Simulation summary

Compound, Space group, Theory, Result
Li4Ni3Cr3Te2O16, Cm, r²SCAN+U, minimum Li–O interatomic distance 1.77 Å; minimum Cr–O interatomic distance 1.88 Å; minimum Te–O interatomic distance 1.90 Å; minimum Ni–O interatomic distance 1.93 Å
ordered Rb0.5K1.5RuO4, P-3m1, r2SCAN, minimum Ru–O interatomic distance 1.75 Å; minimum K–O interatomic distance 2.49 Å; minimum Rb–O interatomic distance 2.70 Å
Sc3MnZn2, P4/mmm, r2SCAN, minimum Sc–Zn interatomic distance 2.89 Å; minimum Sc–Mn interatomic distance 2.91 Å
Rb3CaHg2Cl9, P-3m1, r²SCAN+rVV10, minimum Hg–Cl interatomic distance 2.63 Å; minimum Ca–Cl interatomic distance 2.66 Å; minimum Rb–Cl interatomic distance 3.68 Å
MoAlGe, P3212, r2SCAN, minimum Al–Ge interatomic distance 2.61 Å; minimum Mo–Ge interatomic distance 2.63 Å
YFe4As12, Im-3, r2SCAN, minimum Fe–As interatomic distance 2.34 Å; minimum Y–As interatomic distance 3.11 Å
C9H14N2O2, P-1, r²SCAN+rVV10, minimum H–N interatomic distance 1.03 Å; minimum C–H interatomic distance 1.09 Å; minimum C–O interatomic distance 1.24 Å; minimum C–N interatomic distance 1.34 Å; shortest C–C distance 1.51 Å
Th2CuAuAl6, P4mm, r2SCAN, minimum Cu–Al interatomic distance 2.37 Å; minimum Au–Al interatomic distance 2.48 Å; minimum Th–Al interatomic distance 3.20 Å